DFT results

TiZrMoSi6 [P2]
functional: HSE06
remark: doubtful: it includes the strain energy of another functional's geometry
ΔH_f: -0.53 eV per atom